First-principles data

Ti4GeC5 (space group P3m1) by DFT-r2SCAN -> density 5.08 g/cm^3, cohesive energy per atom 6.55 eV per atom, density of states at the Fermi energy 0.307 per eV per atom
YVO4(100)/TbVO4(100) by r²SCAN+rVV10 -> work of separation W_sep 1.60 J/m², minimum interfacial distance 2.29 angstrom, dipole potential step across the interface -0.00201 eV
film of NaBr(100) on hexagonal BN(0001) by r²SCAN+rVV10 with HSE06 band edges -> valence band offset of NaBr with respect to BN -0.0545 eV, conduction band offset of NaBr with respect to BN -0.234 eV
YB6(110)/MgO(100), fit 2 by r²SCAN+rVV10 (remark: this method failed a lab check: work of separation) -> work of separation W_sep 1.08 J/m²
R-3m RbLaO2(0001) on I4/mmm Ca4P2O(001), fit 2 by r²SCAN+rVV10 with HSE06 band edges -> valence band offset of RbLaO2 with respect to Ca4P2O 0.997 eV, conduction band offset of RbLaO2 with respect to Ca4P2O 3.71 eV
BaMoO3(110) on a Lu2Sn2O7(110) substrate by r²SCAN+rVV10 with HSE06 band edges (remark: this method failed a lab check: a barrier's change between two metals on one substrate) -> ΦBn 0.716 eV, ΦBp 3.74 eV
Nb2GaC(0001)/hexagonal GaN(0001)A, fit 2 by r²SCAN+rVV10 (remark: this method failed a lab check: work of separation) -> work of separation W_sep 4.76 J/m²
film of SrSe(100) on RuSi(100) by r²SCAN+rVV10 with HSE06 band edges -> valence band offset of SrSe with respect to RuSi -1.03 eV, conduction band offset of SrSe with respect to RuSi 1.22 eV
Ni(001) in contact with MgWO4(010) (wolframite type) by r²SCAN+rVV10 (remark: this method failed a lab check: a work of adhesion's change between two substrates) -> work of separation W_sep 1.01 J/m², adhesion work (no more than twice the surface energy of the metal) 1.01 J/m², wetting angle θ 131 degrees
cubic ZnS(110)/GaP(110) by r²SCAN+rVV10 -> work of separation W_sep 1.66 J/m², minimum interfacial distance 2.32 angstrom, dipole potential step across the interface -0.0637 eV
MgTa4N3 (space group P-3) by DFT-r2SCAN -> net magnetization 0.00 μ_B/atom
Sr2Nb5O9(001)/1T'-MoTe2(001) by r²SCAN+rVV10 -> work of separation W_sep 0.970 J/m², minimum interfacial distance 3.16 angstrom, work function difference (Sr2Nb5O9 minus MoTe2) -3.32 eV
HoCoNi2Be2 (space group Cmmm) by DFT-r2SCAN (remark: the crystal is unstable) -> energy released on reaction with solid magnesium 0.22 eV per Mg atom
InxGa1−xAs (x = 0.625)/In0.8125Al0.125Ga0.0625As heterojunction, coherently strained to (001)-oriented InP by HSE06 + SOC -> conduction band offset of In0.8125Al0.125Ga0.0625As with respect to In0.625Ga0.375As 0.0847 eV, valence band offset of In0.625Ga0.375As with respect to In0.8125Al0.125Ga0.0625As 0.0150 eV, calculated band gap of In0.625Ga0.375As 0.536 eV, calculated band gap of In0.8125Al0.125Ga0.0625As 0.635 eV
F-43m AlAs(111)A on P63/mmc InSe(0001) by r²SCAN+rVV10 -> work of separation W_sep 0.418 J/m², minimum interfacial distance 2.83 angstrom, dipole potential step across the interface 0.444 eV
R-3 ZnPdF6(0001) on R-3 CaPtF6(01-12) by r²SCAN+rVV10 -> work of separation W_sep 0.348 J/m², minimum interfacial distance 2.03 angstrom, dipole potential step across the interface 0.501 eV
X2 phase Y2SiO5 by DFT-r2SCAN -> net magnetization 0.00 μ_B/atom
Im-3m W(110) on Ima2 Ca2Al2O5(010) by r²SCAN+rVV10 (remark: this method failed a lab check: work of separation) -> work of separation W_sep 1.89 J/m²
Al(100)/LiH(100) by r²SCAN+rVV10 -> minimum interfacial distance 2.49 angstrom, dipole potential step across the interface 1.23 eV
Fm-3m Na2O(110) on P4/nmm WO3(001) by r²SCAN+rVV10 -> work of separation W_sep 0.920 J/m², minimum interfacial distance 1.90 angstrom, dipole potential step across the interface -2.71 eV
PbTiO3/LaAlxSc1−xO3 (x = 0.25) heterojunction, coherently strained to (001)-oriented LaAl0.25Sc0.75O3 by a dielectric-dependent hybrid + SOC (remark: this method failed a lab check: barrier for electrons) -> conduction band offset of LaAl0.25Sc0.75O3 with respect to PbTiO3 2.80 eV
PbTiO3/CaHfxSn1−xO3 (x = 0.5) heterojunction, coherently strained to (001)-oriented NdScO3 by a dielectric-dependent hybrid + SOC (remark: this method failed a lab check: barrier for electrons) -> conduction band offset of CaHf0.5Sn0.5O3 with respect to PbTiO3 2.60 eV
Ta3N (space group C2/m) by DFT-r2SCAN -> calculated band gap 0.00 eV
CuBeAlSi2S7 (space group P31) by DFT-r2SCAN -> K0 49 GPa